Simulation summary

Calculations on Ca$_{2}$CuNSe (#123) with r2SCAN yield a modulus of elasticity in shear of 48.1 GPa, a modulus of elasticity of 121 GPa, a Poisson coefficient of 0.25, a density ρ of 4.30 g/cc, a B of 79.3 GPa and a universal anisotropic index of 0.71.

Calculations on KUCl$_{4}$ (#15) with r2SCAN+U shifted to the HSE06 gap yield a n(0) of 2.59, a high-frequency dielectric constant of 6.73, a long-wavelength Δn of 1.960, a birefringence at a wavelength of 589 nm of 1.092, a lowest photon energy with direct absorption coefficient α$_{dir}$ ≥ 1 μm⁻¹ of 0.85 eV and a calculated excess of the optical onset over the energy gap of 0.00 eV.